Calculations on a neutral Au vacancy defect (10-fold site) in tetragonal Au5BiMg in P4/mmm (28-atom cell, from the pure elements) with OFR2 (remark: doubtful: it includes the strain energy of another functional's geometry) yield a defect formation energy of 0.85 eV.
Calculations on a neutral S vacancy in MgB2S4 in I4/m (56-atom cell, from the pure elements) with r²SCAN+D3(BJ)-ATM yield a defect formation energy of 3.74 eV.